Computed values

Q: What does r2SCAN+rVV10 give for a sheet of WMoTe4 (Pmmn) (4 layers)?
A: The theoretical band gap is 1.0 eV.

Task: estimate the MACE-MPA-0+D3(BJ) (machine-learned potential) result for WCu2S2Se2 (Fmm2, no. 42).
Answer: bulk modulus B_0 29 GPa

Q: What does DFT-r2SCAN give for a neutral scandium monovacancy in AlScN2 (R3m, no. 160) (supercell size: 28 atoms)?
A: The mean outward displacement of first-shell atoms from the defect site is 0.097 angstrom and the largest displacement of a host atom is 0.249 angstrom.

Task: estimate the DFT-PBEsol result for zinc-site silver in SnZnN2 (R3m, no. 160) (1 in every 7 substituted).
Answer: unit-cell parameter a 3.395 angstrom, unit-cell parameter c 16.50 angstrom, avg. dopant–NN distance (4 neighbors) 2.232 angstrom and atomic volume change ΔΩ/Ω_0 1.427 %

Q: What does DFT-PBE give for TiTaSiGe (Cm)?
A: The unit-cell parameter a is 8.953 angstrom, the lattice parameter b is 3.547 angstrom, the unit-cell parameter c is 4.718 angstrom, the density is 8.519 g/cm³, the average nearest-neighbor distance is 2.594 angstrom and the lattice angle β of the conventional cell is 121.0 °.

Task: estimate the DFT-r2SCAN result for PtHfS2Se2 (Pm, no. 6).
Answer: direction-averaged hole mass m_h (harmonic mean) 0.812 m₀

Task: estimate the PBE+D3(BJ) result for a sheet of NbSe2 (P63/mmc) (4 layers).
Answer: D(E) averaged from about 0.2 eV below to about 0.2 eV above E_F 0.902 states/eV per atom

Task: estimate the PW91 result for AlGaSc2O6 (R3, no. 146).
Answer: volume per atom 11 Å3/atom

Q: What does RPBE give for a neutral yttrium monovacancy in TaYO4 (P21, no. 4) (supercell size: 24 atoms)?
A: The total magnetization of the cell is 1 μB and the maximum spin magnetic moment on a single atom is 0.382 μB.

Q: What does DFT (LDA) give for 2H-GaAs (remark: doubtful: it includes the strain energy of another functional's geometry)?
A: The formation enthalpy is -0.3 eV per atom.
In the lab, GaAs (F-43m) shows a formation enthalpy of -17 kcal/mol (298 K).

Task: estimate the DFT-r2SCAN result for a neutral boron monovacancy (next to 6 B) in rhombohedral B4C (30-atom supercell, C-rich conditions) (remark: doubtful: it includes the strain energy of another functional's geometry).
Answer: ΔE_f 5.2 eV

Task: estimate the DFT-PBE result for a neutral arsenic monovacancy in CoAuAs2 (P-3m1, no. 164) (supercell size: 36 atoms).
Answer: D(E) averaged from about 0.4 eV below to about 0.4 eV above E_F 0.692 states/eV per atom